First-principles data

the study of adsorption in HSE06 (starting from r²SCAN's structures) predicts that the (0001) surface of TaPt9Sn2 [P-3m1] has a HSE06 ΔE_ads(H) of -0.38 eV, a HSE06 ΔE_ads(S) of -0.81 eV and a HSE06 adsorption energy of H relative to that of S of 0.44 eV.
r²SCAN gives the (100) surface of Ga9Ge2BiAs6 [C2] (remark: on the GaAs side of (100), O next to Ga, H to As) an energy barrier for dissociating gaseous H₂O on the surface (r²SCAN) of 0.07 eV, a r²SCAN barrier height ΔE‡ for dissociating adsorbed H₂O of 0.89 eV, a r2SCAN transition-state energy for H₂O dissociation of 0.07 eV and a r2SCAN dissociative adsorption energy of H₂O (adjacent fragments) of -0.48 eV.
r²SCAN predicts that orthorhombic Na₂ReN₃ [Cmc2₁] has a modulus of rigidity of 25 GPa and an elastic modulus of 64 GPa.
r²SCAN predicts that trigonal Ni₈O₇ [P-3m1] has an E_f of -1.03 eV atom⁻¹.